## tin monocarbide(11-20) surface [R-3m, rhombohedral], slab thickness = 3.5 Å
r²SCAN+rVV10 results
remark: doubtful: it includes the strain energy of another functional's geometry
γ_surf: 0.76 J/m^2

## TaPt2Ni [Pmmn]
DFT-PBEsol results
θ_D from the mean sound velocity: 330.0 K

## Al5MgSc4(110) surface [P4/mmm, tetragonal], slab thickness = 4.5 Å
DFT (LDA) results
vacuum work function: 3.56 eV

## BiF6Rb3 [R3, rhombohedral]
DFT-PBEsol results
computed max. energy gap near E_F: 4.889 eV
computed energy gap between occupied and unoccupied states: 4.889 eV